Within r2SCAN on HSE06 geometries, the Sn_Hf-W_Hf associate in m-hafnium oxide (charge -1, spin 1/2, about C1 symmetry, nucleus: O with 1 W at 2.12 Å, 2 Hf at 2.14 to 2.21 Å and 1 Sn at 2.38 Å, 2.12 Å from the atom with the most spin) (remark: this charge is never the stable one; may be spin-contaminated; in a test radical the isotropic part was over 25% off the all-electron value) is found to have an isotropic ¹⁷O hyperfine constant A_iso of 46.0 MHz and a ¹⁷O anisotropic hfi parameter (A∥ − a)/2 of 8.34 MHz.
Within r2SCAN on HSE06 geometries, the Ga_Si-Sn_Si associate in α-quartz silica (P3₂21, No. 154) (charge 0, spin 1/2, about C1 symmetry, nucleus: O with 1 Ga at 1.98 Å and 1 Sn at 2.00 Å, with the most spin) (remark: in a test radical the isotropic part was over 25% off the all-electron value) is found to have an isotropic ¹⁷O hyperfine constant A_iso of -84.6 MHz and a ¹⁷O anisotropic hfi parameter (A∥ − a)/2 of -117 MHz.
Within r2SCAN on HSE06 geometries, the Zr_Al-Hᵢ associate in alpha-alumina (charge -2, spin 1, about C3 symmetry, nucleus: O with 4 Al at 1.84 to 2.00 Å, 3.21 Å from the atom with the most spin, mean of 3 alike) (remark: in a test radical the isotropic part was over 25% off the all-electron value) is found to have an isotropic ¹⁷O hyperfine constant A_iso of -10.6 MHz and a ¹⁷O anisotropic hfi parameter (A∥ − a)/2 of -0.95 MHz.
The Y_Hf-V_O associate in HZO (Pc, No. 7) (polar orthorhombic phase, Hf and Zr in alternate (001) planes, charge 0, spin 1/2, on the O site with 2 Hf and 1 Zr at a mean 2.11 Å, about C1 symmetry, nucleus: O with 2 Zr at 2.08 to 2.19 Å, 1 Hf at 2.10 Å and 1 Y at 3.02 Å, 4.75 Å from the atom with the most spin) was studied in DFT-HSE06, where its isotropic ¹⁷O hyperfine constant A_iso equals -9.64 MHz, its ¹⁷O anisotropic hfi parameter (A∥ − a)/2 equals -2.94 MHz, its ¹⁷O C_Q equals -1.28 MHz, its quadrupole asymmetry parameter equals 0.85, its net spin within the atom's Voronoi cell equals 0.039 electrons and its site-projected net spin of s character (PAW sphere) equals 0.001 electrons.